| Compound | System | Functional | Remark | Result |
|---|---|---|---|---|
| wz-AlN:Mg,Zr with 16.7% Mg and 16.7% Zr as percentages of all cation sites | (0001) film at +3% biaxial strain, one quasi-random Al32Mg8Zr8N48 cell, lowest unconstrained path found for polarization reversal in 48 formula units | HSE06 on r2SCAN+rVV10 geometries | - | calculated band gap (at the transition state) 2.84 eV |
| polar Pca2₁ ZrO2 with cation-site fractions of 3.12% Sc and 3.12% V | stress-free, one quasi-random Zr30ScVO64 cell, uniform polarization reversal through the tetragonal structure | HSE06 on r2SCAN+rVV10 geometries | - | calculated band gap (at the transition state) 3.61 eV |
| monolayer HfS2 on a polar monolayer of CuBiP2S6 | √3×√3 on 1×1 cells, rotated by 30°, the polar layer strained to fit, the polar layer's dipole away from HfS2, which lies on its side without the Cu | HSE06 on r2SCAN+rVV10 geometries | not checked against measurements | calculated band gap 1.85 eV |
| wz-AlN:Ga,Gd with 4.17% Ga and 4.17% Gd as percentages of all cation sites | stress-free, one quasi-random Al44Ga2Gd2N48 cell | PBEsol | the same calculation in HSE06 missed its lab check; 4f levels left out | calculated band gap (counting any defect levels) 3.67 eV |
| S-Ga-Ga-Se-Se-Ga-Ga-S (bottom to top) Ga2SSe bilayer of GaSe-type layers in AbbA BaaB stacking | sites lettered from the bottom, anions in capitals | HSE06 on r2SCAN+rVV10 geometries | not checked against measurements | calculated band gap 2.65 eV |
| ML MoSe2/ML In2S3 vdW heterostructure (In2S3 in the polar α-In2Se3 phase) | 2×2 on √3×√3 cells, rotated by 30°, the polar layer strained to fit, the polar layer's dipole away from MoSe2, which lies on its sixfold side | r2SCAN+rVV10 | not checked against measurements; rough, as the gap is nearly or fully closed | calculated band gap 0.14 eV |
| antipolar Pbca-ZrO2 with 6.25% of the host cations replaced by lutetium and 1.56% of the oxygen sites left vacant to compensate | clamped to the polar phase's (001) plane at -2% biaxial strain, in its own lowest orientation, one quasi-random Zr30Lu2O63 cell | HSE06 on r2SCAN+rVV10 geometries | not checked against measurements | calculated band gap (counting any defect levels) 4.94 eV |
| wz-GaN:Zn,Hf with 16.7% Zn and 16.7% Hf as percentages of all cation sites | (0001) film at -2% biaxial strain, one quasi-random Ga32Zn8Hf8N48 cell, uniform polarization reversal through the layered hexagonal structure | HSE06 on r2SCAN+rVV10 geometries | - | calculated band gap (at the transition state) 2.49 eV |
| antipolar Pbca-ZrO2 with 6.25% of the host cations replaced by lanthanum and 1.56% of the oxygen sites left vacant to compensate | clamped to the polar phase's (001) plane at +1% biaxial strain, in its own lowest orientation, one quasi-random Zr30La2O63 cell | HSE06 on r2SCAN+rVV10 geometries | not checked against measurements | calculated band gap (counting any defect levels) 5.05 eV |
| P-doped wurtzite Al0.75Sc0.25N (4.17% anion substitution) | stress-free, one quasi-random Al36Sc12P2N46 cell | HSE06 on r2SCAN+rVV10 geometries | this method missed its lab check | calculated band gap (counting any defect levels) 3.88 eV |
| polar o-ZrO2 with 6.25% of the cations replaced by Ga and 1.56% of the O sites left vacant as compensation | (111) film at +1% biaxial strain, one quasi-random Zr30Ga2O63 cell, uniform polarization reversal with oxygen crossing the cation planes, through Pbcm | HSE06 on r2SCAN+rVV10 geometries | - | calculated band gap (at the transition state) 4.92 eV |
| polar orthorhombic (Pca21) ZrO2 with Sr on 6.25% of the cation sites and Nb on 12.5% of the cation sites | stress-free, one quasi-random Zr26Nb4Sr2O64 cell, uniform polarization reversal through the tetragonal structure | HSE06 on r2SCAN+rVV10 geometries | the tetragonal structure is distorted | calculated band gap (at the transition state) 4.50 eV |